Calculated properties

Calculations on charge-compensated Mg-doped tetragonal HfO2 (P42/nmc) with Mg on 6.25% of cation sites and vacancies on 3.12% of O sites (in-plane lattice fixed to the polar phase's (001) plane at +2% biaxial strain, most stable orientation of this phase, one Hf30Mg2O62 special quasirandom structure) with LDA (remark: not checked against measurements; the tetragonal cell is distorted, and is tetragonal only on average) yield a shortest cell edge in the pseudocubic setting of 4.959 Å, a pseudocubic lattice parameter bpc, with apc ≤ bpc ≤ cpc of 5.082 Å and a longest pseudocubic axis of 5.259 Å. With r²SCAN+rVV10, we obtain for an unsupported (001) thin film of brookite-phase TiO2 with 5 cation layers (indexed with a = 9.2 Å, b = 5.4 Å, c = 5.1 Å, no adsorbates) (remark: not checked against measurements) a surface energy γ (mean of both faces) of 1.41 J/m2 and a magnitude of the vacuum-level step across the film of 0.00 eV.